Simulation summary

- B2 rhodium aluminide (Pm-3m), +1.5% biaxial strain in the (001) plane, other dimensions held: DFT-LDA density of states N(E) averaged over approximately E_F ± 0.2 eV 0.356 states/eV per atom, mean Fermi velocity ⟨v_F⟩ 4.834 10⁵ m/s
- FeRh3Al2 (P4/mmm), -1.6% biaxial strain in the (001) plane: GGA-PBEsol elastic strain energy 6.230 meV atom⁻¹, half-trace of the in-plane stress tensor (compression negative) -4.672 GPa
- 9R-barium ruthenate (R-3m), +2% biaxial strain in the (0001) plane: MS1 density of states N(E) averaged over approximately E_F ± 0.4 eV 0.604 states/eV per atom
- GeSi5 (P-3m1), +2% uniaxial strain along [0001]: GLLB-SC calculated direct band gap 1.512 eV
- Ge2MnSe4 (C2/m), spins 120° spiral: rev-vdW-DF2 mean nearest-neighbour distance 2.534 angstrom
- LaV2O6 (C2/m): vdW-DF largest on-site spin moment 0.499 μ_B
- NaNbWO6 (P-421m), -0.5% biaxial strain in the (001) plane: evGW0@r2SCAN calculated energy band gap 4.17 eV
- 2H-tantalum(IV) sulfide, +1% biaxial strain in the (0001) plane: r2SCAN+D3(BJ)-ATM density of states N(E) averaged over approximately E_F ± 0.2 eV 0.791 states/eV per atom, elastic strain energy 3.556 meV atom⁻¹, half-trace of the in-plane stress tensor (compression negative) 2.708 GPa